β-Si3N4 (P63/m), Mg on Si's site next to interstitial H, charge -1
functional: r2SCAN
Q_N (Bader, single atom at r = 1.2 Å from the defect centre): -2.08 e
Q_N (Bader, single atom at r = 2.0 Å from the defect centre): -2.29 e
Q_N (Bader, single atom at r = 2.3 Å from the defect centre): -2.29 e
q_Bader(Si) averaged over 3 atoms 2.5 Å from the defect center: 3.08 e
Q_N (Bader, single atom at r = 2.5 Å from the defect centre): -2.29 e
Q_N (Bader, single atom at r = 2.8 Å from the defect centre): -2.29 e